Calculated properties

Mn3O4Rb2 [P-1], Mn-site Al (Al_Mn) (site 2 of 2), 1 in 12
functional: r2SCAN
remark: not the ground state
total spin moment per cell: 54 μ_B
max. atomic spin moment m_s: 4.168 μ_B

FrMnSb [P4/nmm], neutral Fr self-interstitial (Fr_i), 24-atom cell
functional: mTASK
total spin moment per cell: 1 μ_B
max. atomic spin moment m_s: 4.556 μ_B